Calculated properties

crystal, case, theory, remark, log10 of the unblocked reaction probability per gas-surface encounter at 300 °C (no blocking by the layer)
the reaction HI* → H* + I* on Mo(110) precovered with 2.3 acac per nm², "1.75 nm² cell, acac: acetylacetonate", harmonic transition-state theory on RPBE//rev-vdW-DF2, the layer has a lower arrangement that the search missed; any barrier to entering the layer is left out; the saddle is mainly another motion than the bond's breaking, -10.1
step CH3CH(CH3)OH* → CH3CH(CH2)OH* + H* on hfac-precovered Rh(111) (1.3 hfac/nm²), "1.57 nm² cell, hfac: hexafluoroacetylacetonate", harmonic transition-state theory on RPBE//rev-vdW-DF2, "any barrier to entering the layer is left out; may be too fast, as any rise to the separated fragments isn't counted", -9.6
reaction Mo(C6H6)2* → Mo(C6H6)* + C6H6* on Si-terminated tetragonal MoSi2(112) precovered with 1.2 C6H6 per nm², 1.65 nm² of surface per periodic cell, harmonic transition-state theory on rev-vdW-DF2, "this method missed its lab check on clean surfaces' barriers; the path may rise further; any barrier to entering the layer is left out; only an estimate, as no saddle converged; may be too fast, as any rise to the separated fragments isn't counted", 0.0
the reaction MoOCl4* → MoOCl3* + Cl* on Si-terminated Mo3Si(110) precovered with 7.4 Cl per nm², 1.35 nm² cell, harmonic transition-state theory on r2SCAN+rVV10//rev-vdW-DF2, "the same calculation in rev-vdW-DF2 missed its lab check on clean surfaces' barriers; the layer rearranges into a higher form than its reference, and a lower one may exist; any barrier to entering the layer is left out; only an estimate, as no saddle converged; may be too fast, as any rise to the separated fragments isn't counted", -6.8
the reaction chd* → cyclo[CH2CHCHCHCHCH]* + H* on Ir(111) precovered with 2.5 Me-amd per nm², "1.61 nm² cell, Me-amd: N,N'-dimethylacetamidinate, chd: 1,3-cyclohexadiene", harmonic transition-state theory on rev-vdW-DF2, "this method missed its lab check on clean surfaces' barriers; any barrier to entering the layer is left out; may be too fast, as any rise to the separated fragments isn't counted", 0.0
the reaction O2* → 2 O* on Ru(10-15) precovered with 1.2 dmpd per nm², "1.69 nm² cell, dmpd: 2,4-dimethylpentadienyl", harmonic transition-state theory on RPBE//rev-vdW-DF2, any barrier to entering the layer is left out, 0.0
bond scission Si3H8* → SiH3SiH2SiH2* + H* on Ru/Si-terminated CsCl-structure RuSi(110) bearing 2.1 coadsorbed trimethylenemethane per nm², "0.97 nm² cell, tmm: trimethylenemethane", harmonic transition-state theory on optB88-vdW//rev-vdW-DF2, the same calculation in rev-vdW-DF2 missed its lab check on clean surfaces' barriers, 0.0
SiH2I2* → SiH2I* + I* on Ni/Si-terminated NiSi(111) with 5.2 I per nm² already adsorbed, 1.16 nm² of surface per periodic cell, harmonic transition-state theory on r2SCAN+rVV10//rev-vdW-DF2, the same calculation in rev-vdW-DF2 missed its lab check on clean surfaces' barriers; the surface itself rearranges, -16.1
the reaction RuCl2(CO)3* → RuCl(CO)3* + Cl* on Al-terminated RuAl(100) precovered with 5.6 CH3 per nm², 1.07 nm² cell, harmonic transition-state theory on r2SCAN+rVV10//rev-vdW-DF2, "the same calculation in rev-vdW-DF2 missed its lab check on clean surfaces' barriers; the layer rearranges into a higher form than its reference, and a lower one may exist; any barrier to entering the layer is left out; may be too fast, as any rise to the separated fragments isn't counted", 0.0
decomposition of SiH4* to SiH3* + H* over silicon-terminated tetragonal WSi2(112) with preadsorbed fluorine (16.9 atoms/nm²), 1.24 nm² of surface per periodic cell, harmonic transition-state theory on optB88-vdW//rev-vdW-DF2, "the same calculation in rev-vdW-DF2 missed its lab check on clean surfaces' barriers; the layer has a lower arrangement that the search missed; the surface itself rearranges; the layer rearranges into a higher form than its reference, and a lower one may exist; may include a further rebuilding of the surface", -16.1
reaction Ni(EtCp)2* → Ni(EtCp)* + (EtCp)* on Al/Ni-terminated NiAl(110) precovered with 7.3 CH3 per nm², 1.64 nm² of surface per periodic cell, harmonic transition-state theory on RPBE//rev-vdW-DF2, "the barrier may be too high, as the path starts above the reactants' lowest state; a lower path, on which other bonds change too, may exist; may be too fast, as any rise to the separated fragments isn't counted", -43.0
"SiH3Cl(ads) → SiH2Cl(ads) + H(ads) on TiSi2(111) (C54 phase, Si termination, I precoverage 5.9 nm⁻²)", 1.36 nm² of surface per periodic cell, harmonic transition-state theory on rev-vdW-DF2, "this method missed its lab check on clean surfaces' barriers; the layer has a lower arrangement that the search missed; the saddle has no imaginary mode on a rigid slab; the surface itself rearranges; the layer rearranges into a higher form than its reference, and a lower one may exist; any barrier to entering the layer is left out", -6.0
reaction AlH3(N(CH3)3)* → AlH2(N(CH3)3)* + H* on Al-terminated Al3Ta(110) precovered with 7.2 CH3 per nm², 1.4 nm² of surface per periodic cell, harmonic transition-state theory on rev-vdW-DF2, "this method missed its lab check on clean surfaces' barriers; the layer has a lower arrangement that the search missed; any barrier to entering the layer is left out; only an estimate, as no saddle converged; may be too fast, as any rise to the separated fragments isn't counted", 0.0
dissociation of adsorbed RhCl(CO)2 into adsorbed Rh(CO)2 and Cl on CH3-precovered Al/Rh-terminated RhAl(110) (5.9 CH3/nm²), 1.01 nm² of surface per periodic cell, harmonic transition-state theory on RPBE//rev-vdW-DF2, "any barrier to entering the layer is left out; no saddle, as the path falls straight to the products; may be too fast, as any rise to the separated fragments isn't counted", -0.5
the reaction SiH2Cl2* → SiHCl2* + H* on Si-terminated MnP-type RhSi(011) (axes b < a < c) precovered with 10.1 F per nm², 1.58 nm² cell, harmonic transition-state theory on r2SCAN+rVV10//rev-vdW-DF2, the same calculation in rev-vdW-DF2 missed its lab check on clean surfaces' barriers; the layer has a lower arrangement that the search missed; the surface itself rearranges; counts from the reactant's rearranged layer; may include a further rebuilding of the surface; any barrier to entering the layer is left out, -0.6
SiCl4* → SiCl3* + Cl* step on Si-terminated CoSi2(111) at a CH2CHCH2 precoverage of 6.3 nm⁻², 1.12 nm² of surface per periodic cell, harmonic transition-state theory on optB88-vdW//rev-vdW-DF2, "the same calculation in rev-vdW-DF2 missed its lab check on clean surfaces' barriers; the barrier may be too high, as the path starts above the reactants' lowest state; the surface itself rearranges; the layer rearranges into a higher form than its reference, and a lower one may exist; the search may have missed a lower arrangement of the layer; the barrier may be too low, as DFT didn't follow the whole path; may be too fast, as any rise to the separated fragments isn't counted", -18.0
reaction Ni(CO)4* → Ni(CO)3* + CO* on Si-terminated NiSi2(111) precovered with 5.2 CO per nm², 1.15 nm² of surface per periodic cell, harmonic transition-state theory on r2SCAN+rVV10//rev-vdW-DF2, "the same calculation in rev-vdW-DF2 missed its lab check on clean surfaces' barriers; the surface itself rearranges; any barrier to entering the layer is left out; may be too fast, as any rise to the separated fragments isn't counted", -4.5